First-principles data

A surface Ru atom (bonded to 3 H and 9 Ru, and to P of the adsorbate; 0.4 Å above the adsorbate-free surface's top heavy atom) beside intact adsorbed PCl3 on Ru(0001), with a full layer of H in fcc hollows (coverage 0.99 per nm²) was studied in RPBE ΔSCF on r²SCAN+rVV10 geometries (remark: its lab check passed, but had no case like this), where its Ru 3d5/2 core-level binding energy relative to EF (calibrated against one experimental peak) equals 280.00 eV and its Ru 3d5/2 CLS relative to the substrate component equals 0.01 eV.